Simulation summary

DFT-r2SCAN run on Zr2Al in I4/mcm, no. 140 finished: formation energy = -0.4 eV per atom
DFT (LDA) run on InAl2NP2 in I-4m2, no. 119 finished: computed band-gap energy = 0.2 eV
DFT-HSE06 run on PdP2 in C2/c, no. 15, -1.6% axial strain in the [001] direction finished: computed band-gap energy = 1.1 eV; vs observed: unstrained PdP2 (C2/c): band gap = 0.65 eV
DFT-HSE06 run on CsLiMgO2 in C2/m, no. 12 finished: lattice parameter a = 10.91 Å, unit cell dimension b = 3.478 Å, c lattice constant = 8.910 Å, crystal density = 4.231 g/cm3, nearest-neighbor distance averaged over all atoms = 2.187 Å, ∠(a, c) of the conventional cell = 114.4 °
PET-OMat-S (machine-learned potential) run on stannite Cu2HgSiTe4 in I-42m, +1.6% uniaxial strain along [100], other dimensions held finished: strain energy = 1.520 meV/atom, stress along the uniaxial loading direction (positive for tension) = 1.033 GPa
DFT-r2SCAN run on Zn2HgSe2Te in Cm, no. 8 finished: lattice parameter a = 7.270 Å, unit cell dimension b = 4.203 Å, c lattice constant = 10.49 Å, crystal density = 6.390 g/cm3, nearest-neighbor distance averaged over all atoms = 2.539 Å, avg. distance from Zn to its 4 NNs = 2.534 Å
DFT-PBEsol run on Y2Pt3PdZn2 in P3m1, no. 156 (remark: without LO-TO splitting) finished: top zone-centre optical mode = 199 cm-1
DFT-PBEsol run on ZrTiC2 in P4/mmm, no. 123 finished: atomic volume = 11 Å^3/atom